compound; functional; remark; result
W-site Cu in free-standing 2H-WSe2 single layer; rev-vdW-DF2; "a lower bound, as the guest's own compounds aren't counted; not checked against measurements"; "energy of formation when neutral, tungsten-rich, taking copper from its fcc crystal 4.51 eV; energy of formation when neutral, selenium-rich, taking copper from its fcc crystal 3.03 eV"
Nb on Mo's site beside N on S's site in free-standing monolayer 2H-MoS2; rev-vdW-DF2; not checked against measurements; formation energy when neutral (from bcc Nb, N2 gas, bcc Mo and α-S) 1.14 eV
W-site Zn in free-standing 2H-WS2 single layer; r²SCAN+rVV10; not checked against measurements; formation enthalpy of the neutral defect with respect to hcp Zn and bcc W 5.06 eV